Calculated properties

Task: estimate the HSE06 ΔSCF on r2SCAN+rVV10 geometries result for a C atom (in C8H18MoN2; bonded to 3 H and C; one of 6 alike) of the adsorbed product of the step O-H* + O-Mo(NtBu)2(NMe2)* → (O)2Mo(NtBu)2* + HNMe2 (earlier: Mo(NtBu)2(NMe2)2 binds at O-H and loses NMe2 as HNMe2) on amorphous SiO2 with 4.1 OH groups/nm² (areal coverage of 0.69 per square nanometer) (remark: its lab check passed, but had no case like this; one small patch, and a learned potential made the glass; the surface is metastable, as it has a lower form; the product may have lower forms).
Answer: C 1s core ionization energy (relative to the vacuum level of the surface with no adsorbate, calibrated using one experimental peak) 290.03 eV